Q: What does RPBE give for grain boundary diffusion of Mg along the Σ3(112)[1-10] symmetric tilt boundary of fcc Al (remark: the same calculation in r2SCAN missed its lab check)?
A: The energy of substitutional Mg relative to the lowest-energy Mg configuration there is 0.00 eV, the E(Mg_Al + V_Al pair) − E(most stable Mg state there) is 0.46 eV and the ΔE_int for Mg (interstitial or interstitialcy, relative to the most stable Mg state there) is 0.64 eV.

Q: What does DFT-r2SCAN give for magnesium diffusion in bulk body-centered cubic molybdenum (remark: this method missed its lab check)?
A: The energy of substitutional Mg relative to the lowest-energy Mg configuration there is 0.00 eV and the E(Mg_Mo + V_Mo pair) − E(most stable Mg state there) is 2.92 eV.